Simulation summary

Within HSE06 hybrid DFT, ruthenium at the molybdenum position in hexagonal MoTe2 is found to have a dNN(Ru–Te) at q = +1 of 2.60 angstrom, a distance of the Ru atom from the lattice site, charge +1 of 0.22 angstrom, a dNN(Ru–Te) at q = 0 of 2.57 angstrom, a distance of the Ru atom from the lattice site, charge 0 of 0.34 angstrom, a dNN(Ru–Te) at q = -1 of 2.58 angstrom and a distance of the Ru atom from the lattice site, charge -1 of 0.36 angstrom.

Ruthenium at the germanium position in α-GeTe in R3m was studied in HSE06 hybrid DFT, where its dNN(Ru–Te) at q = 0 equals 2.66 angstrom, its distance of the Ru atom from the lattice site, charge 0 equals 0.24 angstrom, its dNN(Ru–Ge) at q = -3 equals 2.43 angstrom, its distance of the Ru atom from the lattice site, charge -3 equals 3.04 angstrom, its dNN(Ru–Ge) at q = -4 equals 2.40 angstrom and its distance of the Ru atom from the lattice site, charge -4 equals 2.88 angstrom.